| Crystal | Symmetry | System | Theory | Remark | Substitution energy [eV] |
|---|---|---|---|---|---|
| TiTaC | R3m | Hf substituting for Ta (site 1 of 2), 1 in 8 | r2SCAN-L | doubtful: it includes the strain energy of another functional's geometry | -0.22 |